Simulation summary

α-cristobalite SiO2(101) with 4.9 single silanols per nm², band of the antisymmetric Si-O stretch of O bonded to La and two Si (one mode per cell) at the reacting site after the step La-O-H* + HfCl4 → La-O-HfCl3* + HCl (earlier: LaCp3 binds at O-H and loses Cp as CpH, then H2O replaces the grafted group's Cp with OH, releasing CpH (twice)), 1.6 nm² cell
functional: r2SCAN+rVV10
remark: such values missed their lab check in r2SCAN+rVV10; the product may have lower forms
harmonic frequency ω: 1064 cm⁻¹
harmonic vibrational frequency upon H-to-D isotopic substitution: 1060 cm⁻¹